Calculated properties

When the (110) surface of V2MnFe (P4/mmm) (8.0 Å film) is calculated with PBEsol, the N(E) within ~0.2 eV of EF is 0.905 states/eV per atom and the degree of spin polarisation around EF is -12.16 %.

When the (11-20) surface of TaNbC2 (P-6m2) (9.0 Å film) is calculated with PBE, the N(E) within ~0.2 eV of EF is 0.544 states/eV per atom.